- Sb4Te3 [R-3m], under biaxial strain of -0.75% in the (0001) plane: r2SCAN+D3(BJ) strain energy Es 0.872 meV atom⁻¹, mean in-plane stress σ∥ (positive = tensile) -0.586 GPa
- Cu9Cd2Ge [P4/mmm]: PBEsol mean atomic volume 13 Å3/atom
- Rb2TeAt6 [I4/m]: PET-MAD-S 1.6 (machine-learned potential) (remark: without LO-TO splitting) highest optical phonon frequency at Γ 133 1/cm
- Ba2SiS4 [Ama2], on the lattice of Sr2SiS4: DSH theoretical energy band gap 4.6 eV
- Zr4NO [I41md], -2% uniaxial strain along [001]: LDA theoretical energy band gap 0.0 eV
- KHgCl3 [Pm-3m]: vdW-DF3-opt2 (remark: without LO-TO splitting) highest optical phonon frequency at Γ 243 1/cm
- C6H16I2N2Pd [C2/c]: PBEsol+DMFT maximum dynamically screened moment of a d shell in the paramagnetic state 0.023 Bohr magnetons, maximum instantaneous local moment of a d shell 0.801 Bohr magnetons
- Au2Ag6Bi [Immm], at 1.5 GPa: r²SCAN mean atomic volume 19 Å3/atom